Computed values

At the TM level, Cs₂Mg₂Si₂O₇ (No. 162) (remark: doubtful) shows a hole mass (harmonic mean over directions) of 1.093 m_e. According to PBEsol, CaCuZn₂ (No. 160) has a volume of 19.2 Å³/atom.